- Hf1 O4 Zr1 (Pc), Ta<sub>Hf</sub>–Si<sub>Hf</sub> pair, polar orthorhombic phase, Hf and Zr in alternate (001) planes, charge -1, C1 symmetry, atom: the defect's Si, with 3 O as neighbours: r²SCAN highest local vibrational mode (LVM) frequency with only this atom allowed to move 450 cm⁻¹, middle principal Einstein frequency of the atom with the rest of the lattice held fixed 398 cm⁻¹, lowest principal Einstein frequency of the atom with the rest of the lattice held fixed 372 cm⁻¹